DFT results

Compound & Space group & Functional & Result & measured \\
\hline
Cs$_3$Bi$_2$Ta$_3$O$_{12}$ & C2/m, no. 12 & r2SCAN+rVV10 & theoretical density 6.52 g/cm³; E$_{hull}$ (compound itself excluded from the hull) 62 meV/atom; cohesive energy per atom 5.78 eV/atom & - \\
Ga2MoO6 & P42/mnm & DFT-r2SCAN & theoretical density 5.93 g/cm³; E$_{hull}$ (compound itself excluded from the hull) 72 meV/atom; cohesive energy per atom 5.16 eV/atom & - \\
Ga$_{12}$O$_{17}$ & P6$_3$mc, no. 186 & DFT-r2SCAN & theoretical density 5.26 g/cm³; E$_{hull}$ (compound itself excluded from the hull) 67 meV/atom; cohesive energy per atom 4.77 eV/atom & - \\
Mg$_3$Te$_2$Se & Cc, no. 9 & r2SCAN+rVV10 & theoretical density 3.67 g/cm³; E$_{hull}$ (compound itself excluded from the hull) 17 meV/atom; cohesive energy per atom 3.34 eV/atom & - \\
Ca$_2$Be(SO$_4$)F$_4$ & Amm2, no. 38 & r2SCAN+rVV10 & theoretical density 2.98 g/cm³; E$_{hull}$ (compound itself excluded from the hull) 10 meV/atom; cohesive energy per atom 5.38 eV/atom & - \\
Ti$_2$Rh$_5$B$_5$ & P3m1, no. 156 & DFT-r2SCAN & theoretical density 8.23 g/cm³; E$_{hull}$ (compound itself excluded from the hull) 173 meV/atom; cohesive energy per atom 6.18 eV/atom; total DOS at the Fermi energy 0.46 per eV per atom & - \\
NiSc$_2$RuTe$_2$ & I-42d, no. 122 & r2SCAN+rVV10 & theoretical density 7.17 g/cm³; E$_{hull}$ (compound itself excluded from the hull) 86 meV/atom; cohesive energy per atom 5.06 eV/atom & - \\
ZnVO3F & C2/m & r2SCAN+rVV10 & theoretical density 4.46 g/cm³; E$_{hull}$ (compound itself excluded from the hull) 35 meV/atom; cohesive energy per atom 5.08 eV/atom & - \\
Y4Al2C5 & P2/m & DFT-r2SCAN & theoretical density 4.61 g/cm³; E$_{hull}$ (compound itself excluded from the hull) 38 meV/atom; cohesive energy per atom 6.08 eV/atom; total DOS at the Fermi energy 0.15 per eV per atom & - \\
Dy$_6$H$_8$O$_3$Cl$_4$ & P3m1, no. 156 & r2SCAN+rVV10 & theoretical density 6.47 g/cm³; E$_{hull}$ (compound itself excluded from the hull) 16 meV/atom & - \\
As$_2$Se$_5$ & Fdd2, no. 43 & r2SCAN+rVV10 & theoretical density 4.22 g/cm³; E$_{hull}$ (compound itself excluded from the hull) 56 meV/atom; cohesive energy per atom 2.85 eV/atom & As2Se5 (amorphous, glass): density = 4.53 g/cm³ \\
CuGa & Pnma & DFT-r2SCAN & theoretical density 7.89 g/cm³; E$_{hull}$ (compound itself excluded from the hull) 67 meV/atom; cohesive energy per atom 3.42 eV/atom; total DOS at the Fermi energy 0.22 per eV per atom & - \\